DFT results

crystal, space group, functional, result
Ba2InBiSb, P21/m, r²SCAN+rVV10, computed band gap with spin-orbit coupling 0.00 eV
tetragonal PdNiBaGe2, "I-4m2, no. 119", r²SCAN, "electrons per atom (filled shells, Ge 4s) 1.6; band centre from the Fermi level (filled shells, Ge 4s) -8.70 eV; electrons per atom (filled shells, Ge 4p) 3.2; band centre from the Fermi level (filled shells, Ge 4p) -2.89 eV"
orthorhombic CeBaLiTe3, "Cmcm, no. 63", r²SCAN+rVV10, "electrons per atom (filled shells, Ba 5p) 6.0; band centre from the valence band top (filled shells, Ba 5p) -13.72 eV; electrons per atom (filled shells, Ce 5d) 1.9; electrons per atom (filled shells, Ce 4f) 1.2; band centre from the valence band top (filled shells, Ce 4f) -0.15 eV; electrons per atom (filled shells, Te 5s) 1.7"
monoclinic Ga2Pd4La3, "C2/m, no. 12", r²SCAN, computed band gap 0.0 eV